| Formula | Case | Method | Hirshfeld atomic charge of each N [e] | Hirshfeld atomic charge of each C [e] | Spin population (Hirshfeld) of each nitrogen atom | Spin population (Hirshfeld) of each carbon atom |
|---|---|---|---|---|---|---|
| gaseous C2N2⁻ | doublet, anion of: cyanogen | ωB97X-D3(BJ) | -0.42 | -0.08 | 0.32 | 0.18 |